Calculated properties

Formula & Symmetry & System & Functional & Remark & Result \\
\hline
W$_{5}$Si$_{3}$ & I4/mcm & interstitial W & r2SCAN & this method missed its lab check on diffusion in compounds; its lowest form is W on Si's site plus Si interstitial; a lower path may exist; the path runs obliquely to this direction & in-plane migration energy E$_{m}$ (⊥ c) 2.02 eV; sum of defect formation energy and basal-plane migration barrier, stoichiometric crystal at 300 °C 7.28 eV; migration energy in the basal plane, referenced to the lowest-energy metastable state on the migration path 1.84 eV; saddle-point energy relative to the unreconstructed defect, in the basal plane 1.29 eV \\
ordered Mg$_{0.75}$Cd$_{0.25}$Te & P$\bar{4}$3m & substitutional Y on the Mg site, atomically ordered alloy & HSE06 & this method missed its lab check & lowest stable net charge -1 e \\
indium-doped wurtzite Zn$_{0.67}$Mg$_{0.33}$O (8.33% of the cation sites) with 4.17% compensating cation vacancies & - & unstressed, one Zn$_{26}$Mg$_{16}$In$_{4}$O$_{48}$ SQS, uniform polarity inversion across the flat-layer hexagonal state & r²SCAN+rVV10 & - & average volume per cation in the transition-state structure 23.20 Å^3; (c/a)_TS 1.361; theoretical bandgap energy (at the transition state) 1.82 eV \\
wurtzite GaN & P6$_{3}$mc & substitutional Ca on the Ga site neighboring substitutional Ca on the Ga site, charge -1, spin 1/2, about Cs symmetry, nucleus: Ca with 5 N at 2.20 to 2.93 Å, part of the defect, 2.29 Å from the atom with the most spin & PBEsol on HSE06 geometries & the isotropic part lacks core polarization & ⁴³Ca Fermi-contact hyperfine constant 4.25 MHz; anisotropic ⁴³Ca hyperfine constant b (A∥ = a + 2b) -1.09 MHz \\
reaction Rh(EtCp)(cod)(g) + 30 HCOOH(g) → Rh(s) + 45 CO(g) + 51/2 H2(g) + 15 H2O(g) & - & cod: 1,5-cyclooctadiene & ωB97M-V with measured sublimation enthalpies & this method missed its lab check & change in enthalpy on reaction, ΔH, at 298 K 29.10 eV \\
cubic Sc$_{2}$O$_{3}$ & Ia$\bar{3}$ & substitutional N on the O site neighboring a Sc monovacancy, charge -3, C1 symmetry, local vibrational mode: the only one found about its light atoms, mainly a stretch of Sc-N & RPBE at r²SCAN's lattice & its lab check passed, but had no case like this; the defect has a further local mode, which wasn't calculated; may lie within the host's longitudinal optical band & harmonic vibrational frequency 715 cm^-1 \\
(110)-oriented copper with 5.6 × 10¹⁴ nitrogen atoms/cm² added to its bare surface & - & recoil ejection of N from the surface, outermost surface N, 4-fold coordinated to Cu, one run after a 5.747 eV kick straight out along the normal, lateral cell area 0.72 nm², 0 K & r²SCAN molecular dynamics & - & ΔPE at 6.21 fs 0.91 eV; ΔPE at 13.36 fs 2.49 eV; ΔPE at 21 fs 3.77 eV; ΔPE at 34.05 fs 4.50 eV; ΔPE at 50.71 fs 4.95 eV; ΔPE at 73.17 fs 5.39 eV \\
CH$_{3}$NC(CH$_{2}$)N* on Al/Cu-terminated θ-CuAl$_{2}$(101) & - & - & rev-vdW-DF2 & - & net adsorbate charge (Bader partitioning of the electron density) -2.38 e; change in work function due to adsorption of one adsorbate per 1.41 nm² -0.34 eV; maximum harmonic vibrational wavenumber of the adsorbate 3163 cm^-1 \\
Si2N2O & Cmc21 & Sc on Si's site, charge +1, spin 1, about C1 symmetry, nucleus: Si with 1 O at 1.59 Å and 3 N at 1.70 to 1.73 Å, 4.38 Å from the atom with the most spin & DD-PBE0 on HSE06 geometries & the isotropic part lacks core polarization & isotropic part of the ²⁹Si hyperfine tensor 13.7 MHz; anisotropic ²⁹Si hyperfine constant b (A∥ = a + 2b) -0.19 MHz \\
clean AlN(10$\bar{1}$0) surface & - & Cl atom (in Cl4Si2; bonded to Si, and to Al of the surface; one of 2 alike) of reacted Si2Cl6 (split into Cl4Si2 (on Al and N) and 2 × Cl (on Al)), adsorbed at a surface density of 1.08 × 10¹⁴ per cm² & r²SCAN ΔSCF on r²SCAN+rVV10 geometries & not checked against measurements; other products may be lower & ΔBE(Cl 2p3/2) vs. Cl bonded to Si in Si$_{2}$Cl$_{6}$(g) -0.93 eV; initial-state contribution to the Cl 2p3/2 core-level shift relative to Cl bonded to Si in gas-phase Si$_{2}$Cl$_{6}$ 0.48 eV; core-hole screening part of the Cl 2p3/2 CLS relative to Cl bonded to Si in an isolated Si$_{2}$Cl$_{6}$ molecule -1.41 eV \\
a-InZnO (In:Zn = 1:1) & - & H atom (neighbours Zn at 1.68 Å (which has 3 O), Zn at 1.73 Å (3 O), In at 2.42 Å (5 O); nearest O at 2.99 and 3.04 Å) at an O vacancy holding one H (charge +1; as H on metal; the missing O was bonded to 1 In and 2 Zn; nearest metals Zn at 1.7 Å, Zn at 1.9 Å, In at 2.2 Å, Zn at 3.3 Å and Zn at 3.5 Å) & HSE06 on r²SCAN geometries & such values missed their lab check, which had only other elements; a learned potential made the glass & C_Q(²H) 0.059 MHz; η (EFG) 0.55 \\
3C-SiC:O (F-43m, 1.56% of Si sites, [O] = 7.6×10²⁰ cm⁻³) & - & periodically repeated neutral impurities of C$_{2v}$ symmetry, r2SCAN lattice of the pure host, spin-orbit coupling not included & r2SCAN & not checked against measurements & shift of the valence band maximum on doping, referenced to the host atomic cores 0.014 eV; unfolded spectral weight of the valence band maximum 89 %; projection of the VBM state onto O 3.3 %; energy of the minority-spin valence band edge relative to the majority-spin edge 0.023 eV; shift of the conduction band minimum on doping, referenced to the host atomic cores 0.093 eV; band-unfolding weight of the CBM state 95 % \\
the reaction AlH2(Me-amd)* → AlH(Me-amd)* + H* on Al/Cu-terminated η2-CuAl(001) (axes b < c < a) & - & Me-amd: N,N'-dimethylacetamidinate & harmonic transition-state theory on r²SCAN+rVV10//rev-vdW-DF2 & the same calculation in rev-vdW-DF2 missed its lab check on barriers; the barrier may be too low, as DFT didn't follow the whole path & log₁₀ of the forward rate constant k$_{f}$ (s⁻¹) at 200 °C 7.7; log₁₀ of the forward rate constant k$_{f}$ (s⁻¹) at 300 °C 8.6; log₁₀ of the forward rate constant k$_{f}$ (s⁻¹) at 400 °C 9.3; log10 of the reverse rate constant in s⁻¹ at 300 °C, per site at unit coverages 7.2; log₁₀ of the surface reaction probability per collision from the gas phase at 300 °C 0.0 \\
wurtzite GaN co-doped with Be (4.17% of cation sites) and Zr (4.17% of cation sites) & - & stress-free, single Ga$_{44}$Be$_{2}$Zr$_{2}$N$_{48}$ special quasirandom structure, lowest-barrier path found without constraints for polarization reversal in 48 formula units & HSE06 on r²SCAN+rVV10 geometries & not checked against measurements & barrier height for polarization switching 103.8 meV per formula unit \\
isolated Pb atom on defective free-standing ML 1T-ZrS$_{2}$ (one V_S, upper S sublayer) & - & - & r²SCAN+rVV10 & this method missed its lab check & E$_{bind}$ at the most favourable binding site, free-atom reference, positive when bound 2.95 eV; energy at the penetration transition state, referenced to the free atom 0.85 eV; energy relative to bulk Pb at its deepest site 0.15 eV; relative energy of the pass-through transition state (zero: Pb atom in its bulk) 3.95 eV; ΔE$_{min}$ (ref. adatom on pristine sheet) -0.62 eV; saddle-point energy for permeation through the sheet, relative to an adatom on the pristine sheet 3.18 eV \\
step Al(N(CH$_{3}$)$_{2}$)F$_{2}$* → AlF$_{2}$* + N(CH$_{3}$)$_{2}$* on the Al/Ru-terminated RuAl(110) surface & - & - & RPBE//rev-vdW-DF2 & - & E$_{a}$ from the adsorbed reactant 0.71 eV; apparent activation energy relative to the gas-phase reactant -0.39 eV \\